TmCo4B (space group P6/mmm) by r²SCAN -> mean Bader atomic volume of thulium 14.0 Å^3, mean Bader atomic volume of cobalt 12.5 Å^3, mean Bader atomic volume of boron 8.2 Å^3
MgNi4O8Zn (space group C2/m) by r2SCAN+U -> conduction-band effective mass 0.89 m_e
γ-CuTi-type AgZr by r²SCAN -> elastic constant C11 158 GPa, elastic constant C12 92.3 GPa, elastic constant C13 95.9 GPa, elastic constant C33 154 GPa, elastic constant C44 71.4 GPa, elastic constant C66 67.9 GPa
AgCaSn2 (space group I4/mmm) by r²SCAN -> ρ × λ (worst axis) 24.7 ×10⁻¹⁶ Ω m²